## vacuum-separated ZrO2 (-111) slab containing 6 cation layers and constructed from the monoclinic structure (space group P21/c), unpassivated
LDA on r2SCAN+rVV10 geometries results
remark: not checked against measurements
surface formation energy (mean of both faces): 1.29 J m-2
energy measured from that of the bulk P21/c monoclinic structure: 298.5 meV per cation
absolute vacuum-level difference between the two surfaces: 0.00 eV